BaSrZn2O2S2 (Amm2), -2.25% biaxial strain in the (001) plane
functional: DFT (PBEsol)
hole mass (harmonic mean over directions): 0.624 m_e
mean in-plane stress, positive in tension: -3.240 GPa

hexagonal InAgAu2 (P-6m2)
functional: PET-OMat-S (machine-learned potential)
lowest optical phonon at the zone centre (negative if imaginary): 75.11 cm⁻¹